Computed values

According to ωB97M-V/SMD//B3LYP-D4 with no outer waters, aqueous-phase [In(C2H8N2)3]3+ (octahedral, singlet, ligand bound by 6 amine N; ligand, in any protonation state: ethylenediamine) has an orbital energy of the HOMO of -10.541 eV, a LUMO eigenvalue (state may have diffuse character) of 0.359 eV, a solvation free energy (continuum model) of -1623.3 kJ/mol and an electric dipole moment with respect to the center of mass of 0.01 D.